- amorphous As2Se3, reaction As-Se + HCl → As-Cl + H-Se of one molecule with one As-Se bond, at one 2.41 Å bond picked as typical, with the attacked As bonded to 3 Se, and the leaving Se to 2 As at an angle of 93° to the bond, with the molecule beside it, before it reacts: r2SCAN+rVV10 (remark: a learned potential made the glass) QTAIM charge of the attacked As center 0.52 e, Bader charge q(Se) of the leaving atom -0.33 e, AIM charge on the chlorine atom from the reactant molecule -0.45 e, transferred-H Bader charge 0.32 e